Simulation summary

At the PET-OMAD-S (machine-learned potential) level, ordered Ge0.25Sn0.75Te0.25Se0.75 (space group Imma) (Imma order with 50% unlike pairs) shows a volume of 26.3 Å³/atom.
At the MACE-MPA-0 (machine-learned potential) level, Rb2KCu3Sb2 (space group R-3m) shows a volume of 31.2 Å³/atom.
At the HSE06 hybrid DFT level, SrCaSnO4 (space group Cmcm) shows a volume of 14.3 Å³/atom.
According to SCAN+rVV10, triiron aluminide (space group Fm-3m) (+2% biaxial strain in the (111) plane) (remark: doubtful) has a volume of 12.1 Å³/atom.
At the DFT (PBEsol) level, HfNi3Si4 (space group Pm) shows a volume of 13.6 Å³/atom.
At the DFT (PBEsol) level, Y2Au3Si (space group Pmm2) (+1.5% biaxial strain in the (100) plane) shows a volume of 20.5 Å³/atom.
At the r2SCAN meta-GGA level, Sr4WSnO8 (space group P4/mmm) (+3% uniaxial strain along [100]) shows a volume of 14.8 Å³/atom.
According to PET-MAD-S 1.6 (machine-learned potential), CsBiF4 (space group C2) has a volume of 20.3 Å³/atom.